Zr₃O (space group Cmmm, orthorhombic)
functional: phonons alone in r2SCAN, at 300 K
mean free path of electrons at 300 K in r2SCAN: 7.3 nm

TiNiP (space group Pnma, orthorhombic)
functional: phonons alone in r2SCAN, at 300 K
mean free path of electrons at 300 K in r2SCAN: 2.6 nm